First-principles data

Ti adatom on TiSi₂(110) (C49 structure, Si-terminated), surface atoms displaced to the lowest-energy structure found in the as-cut cell
functional: RPBE
remark: not checked against measurements; its lowest form is Si vacancy plus Ti on Si's site plus 2 × Si adatom; a lower form of the defect may exist; uses lower magnetic states in which it wasn't relaxed; another, rearranged cut of this plane is lower; this form of the face wouldn't be stable in equilibrium
E_form^eff (T = 300 °C, vs. bulk crystal at exact stoichiometry): 0.63 eV

missing silicon atom on the C11b MoSi₂(110) surface terminated by both molybdenum and silicon, ideal bulk termination
functional: r²SCAN
remark: not checked against measurements; this ideal face wouldn't be stable in equilibrium; may not be converged with the cell's size
E_form^eff (T = 300 °C, vs. bulk crystal at exact stoichiometry): 1.13 eV